Computed values

the reaction SiH3CH3* → SiH2CH3* + H* on Si-terminated NbSi2(10-12) precovered with 7.8 CH3O per nm², 1.53 nm² cell
functional: RPBE//rev-vdW-DF2
remark: the surface itself rearranges; an adsorbed state may be short-lived; the layer rearranges into a higher form than its reference, and a lower one may exist; the barrier may be far too high, as the top wasn't joined to the reactant; no saddle, as the path falls straight to the products
ΔE from the separately adsorbed products to the top of the proposed path: 0.68 eV

formation of 2 OH_ads from H2O2_ads on the Mo(110) surface initially covered with 2.3 × 10¹⁴ Cp per cm², surface cell area 1.75 nm²
functional: rev-vdW-DF2
remark: this method missed its lab check on clean surfaces' barriers; no saddle, as the path falls straight to the products; a reactant or product has no intact minimum
ΔE from the separately adsorbed products to the top of the proposed path: 5.12 eV
E_max(proposed path) − E(gas-phase reactant): -0.86 eV